Computed values

| Crystal | System | Theory | Remark | lg(k′/s⁻¹) at 200 °C and 100 Pa coreactant partial pressure, pseudo-first-order | lg(k′/s⁻¹) at 300 °C and 100 Pa coreactant partial pressure, pseudo-first-order | lg(k′/s⁻¹) at 400 °C and 100 Pa coreactant partial pressure, pseudo-first-order |
|---|---|---|---|---|---|---|
| gas-phase reaction Ru(EtCp)2 + HF → Ru(EtCp)F + EtCpH | - | transition-state theory on CCSD(T)//PBE0-D3(BJ) | not checked against measurements; the saddle lies below the separated products; the barrier from the reactants' complex may be much higher | -18.6 | -13.7 | -11.1 |
| gas-phase reaction Ni(dmamp)2 + H2 → NiH(dmamp) + Hdmamp | dmamp: 1-dimethylamino-2-methyl-2-propoxo | transition-state theory on ωB97M(2)//PBE0-D3(BJ) | not checked against measurements; the saddle lies below the separated products; far from the other functionals; a ground state's spin is unsure; the products need a change of spin; oxidative addition wasn't searched | -14.0 | -10.8 | -8.6 |
| the gas-phase reaction Pd(iPr-amd)2 + H2O → Pd(OH)(iPr-amd) + HiPr-amd | iPr-amd: N,N'-diisopropylacetamidinato | transition-state theory on PBE0-D3(BJ) | not checked against measurements; the saddle lies below the separated products; the barrier from the reactants' complex may be much higher | -1.8 | -0.7 | -0.3 |
| gas-phase reaction GeCl4 + H2O → GeCl3(OH) + HCl | - | transition-state theory on r2SCAN-D4//PBE0-D3(BJ) | not checked against measurements; the barrier from the reactants' complex may be much higher | -5.6 | -4.1 | -3.0 |
| gas-phase reaction SnBr4 + HF → SnFBr3 + HBr | - | transition-state theory on ωB97M-V//PBE0-D3(BJ) | not checked against measurements; the barrier from the reactants' complex may be much higher | -4.8 | -3.3 | -2.3 |
| gas-phase reaction SiH3Cl + H2O → SiH3(OH) + HCl | - | transition-state theory on ωB97M-V//PBE0-D3(BJ) | not checked against measurements; the barrier from the reactants' complex may be much higher | -6.1 | -4.5 | -3.3 |
| gas-phase reaction VBr4 + H2O → VBr3(OH) + HBr | - | transition-state theory on r2SCAN-D4//PBE0-D3(BJ) | not checked against measurements; the barrier from the reactants' complex may be much higher | -0.8 | -0.1 | 0.5 |
| gas-phase reaction Hf(OtBu)4 + HF → HfF(OtBu)3 + tBuOH | - | transition-state theory on r2SCAN-D4//PBE0-D3(BJ) | not checked against measurements; the saddle lies below the separated products; the reactants first form a complex; the barrier from the reactants' complex may be much higher | 6.8 | 5.7 | 5.0 |